Bi2TeO6 (Cmce) | hybrid DFT (HSE06) | computed direct gap Eg^dir: 2.86 eV
MgNi3Si2 (P63/mmc) | DFT (r2SCAN) | modulus of rigidity: 73 GPa | modulus of elasticity in tension: 187 GPa
V2Ga4O9 (C2/m) | r²SCAN+U | D_calc: 5.40 g/cc | signed distance to the hull of all other phases (positive above): 5 meV atom⁻¹
MgB9N (R-3m), C interstitial | DFT (r2SCAN) | Eb of one added C atom: -3.50 eV | lattice volume expansion due to a single carbon interstitial: 8.6 Å3 | change in total magnetic moment of the cell on adding one C atom: 0.00 Bohr magnetons
Zr5Sn3P (P63/mcm) | DFT (r2SCAN) | heat of formation: -0.9 eV/atom
NbZr3C4 (R-3m), dilute Pb solute | DFT (r2SCAN) | solution energy of Pb: 5.77 eV | ΔH_sol(Pb) at saturation: 5.77 eV | misfit volume of Pb: 4.4 Å3
Rh4SrSb2 (P42/mnm) | DFT (r2SCAN) | D_calc: 9.29 g/cc | signed distance to the hull of all other phases (positive above): 26 meV atom⁻¹ | cohesive energy: 4.64 eV/atom | total DOS at the Fermi energy: 0.65 per eV per atom
(110)-oriented AgCu7 surface (Pmmm) | DFT (r2SCAN) (remark: on (110), next to Ag and Cu) | r2SCAN dissociative adsorption energy of H2O (adjacent fragments): -0.39 eV
ordered Ba0.875Sr0.125W2O9Te (Cm) | DFT (r2SCAN) | heat of formation: -2.3 eV/atom
HfP4O12 (Pbcn) | DFT (r2SCAN) | compression modulus: 12 GPa
Zn2Rh3Er (P-3m1), neutral Zn vacancy defect | DFT (r2SCAN) (remark: 4f moments left out) | ΔM_tot per vacancy: 0.00 Bohr magnetons
(301)-oriented ZnTa8 surface (I4/mmm) | DFT (r2SCAN) | work function φ: 4.8 eV
(110)-oriented NbCu3Te2S2 surface (Cmm2) | DFT (r2SCAN) | ionization energy: 4.7 eV
(010)-oriented TaIn7Se20 surface (P1) | r²SCAN+rVV10 | E_surf: 0.1 J m-2
(100)-oriented RuZr6O surface (Pmc21), slab: large | DFT (r2SCAN) | E_ads(H) from r2SCAN: -1.16 eV | r2SCAN Ead(CO): -3.573 eV | ΔE(H*) − ΔE(CO*) computed with r2SCAN: 2.41 eV
(001)-oriented Ru3WSi2 surface (P4/mmm) | DFT (r2SCAN) | E_surf: 2.5 J m-2